ZrRhPtZn in I-4m2; DFT (r2SCAN); mean net atomic charge of Zr from Bader analysis: 1.78 e; mean net atomic charge of Rh from Bader analysis: -0.78 e; mean net atomic charge of Pt from Bader analysis: -1.27 e; mean net atomic charge of Zn from Bader analysis: 0.27 e
monoclinic Ga<sub>2</sub>CuBa<sub>8</sub> in C2/m; DFT (r2SCAN); mean net atomic charge of Ba from Bader analysis: 0.75 e; mean net atomic charge of Cu from Bader analysis: -1.82 e; mean net atomic charge of Ga from Bader analysis: -2.09 e
orthorhombic Al<sub>2</sub>CuW in Cmmm; DFT (r2SCAN); mean net atomic charge of W from Bader analysis: -2.48 e; mean net atomic charge of Cu from Bader analysis: -0.60 e; mean net atomic charge of Al from Bader analysis: 1.54 e
orthorhombic MnLa<sub>2</sub>BaN<sub>4</sub> in Cmcm; DFT (r2SCAN); mean net atomic charge of Ba from Bader analysis: 1.39 e; mean net atomic charge of La from Bader analysis: 1.82 e; mean net atomic charge of Mn from Bader analysis: 1.39 e; mean net atomic charge of N from Bader analysis: -1.60 e
orthorhombic Zn<sub>5</sub>Ag<sub>4</sub>Sc<sub>2</sub> in Fmmm; DFT (r2SCAN); mean net atomic charge of Sc from Bader analysis: 1.58 e; mean net atomic charge of Ag from Bader analysis: -0.66 e; mean net atomic charge of Zn from Bader analysis: -0.10 e
LaYCo4P4 in P4/mmm; DFT (r2SCAN); mean net atomic charge of La from Bader analysis: 1.56 e; mean net atomic charge of Y from Bader analysis: 1.73 e; mean net atomic charge of Co from Bader analysis: 0.04 e; mean net atomic charge of P from Bader analysis: -0.86 e
CaEuRh2Sn4 in Amm2; DFT (r2SCAN); mean net atomic charge of Ca from Bader analysis: 1.38 e; mean net atomic charge of Eu from Bader analysis: 1.29 e; mean net atomic charge of Rh from Bader analysis: -1.13 e; mean net atomic charge of Sn from Bader analysis: -0.10 e
C24H20AlCl4P in #82; r2SCAN+rVV10; mean net atomic charge of Al from Bader analysis: 2.46 e; mean net atomic charge of C from Bader analysis: -0.14 e; mean net atomic charge of P from Bader analysis: 2.82 e; mean net atomic charge of H from Bader analysis: 0.08 e; mean net atomic charge of Cl from Bader analysis: -0.83 e